{"compound": "monoclinic BaMnFeF7", "space_group": "No. 15", "method": "r²SCAN+U", "shear modulus G [GPa]": 26.0, "Young modulus [GPa]": 69.1, "Poisson's ratio σ": 0.33, "ρ_calc [g/cm3]": 4.68, "bulk modulus under hydrostatic loading [GPa]": 67.6, "universal anisotropy": 0.52}
{"compound": "Li3Sr3La5O12", "space_group": "Pm", "method": "r²SCAN", "La 5d PDOS per atom integrated over occupied states": 1.2, "VBM-referenced center of mass of the occupied La 5d partial DOS [eV]": -1.92, "La 4f PDOS per atom integrated over occupied states": 0.2, "VBM-referenced center of mass of the occupied La 4f partial DOS [eV]": -1.08, "O 2p PDOS per atom integrated over occupied states": 5.0, "VBM-referenced center of mass of the occupied O 2p partial DOS [eV]": -1.31}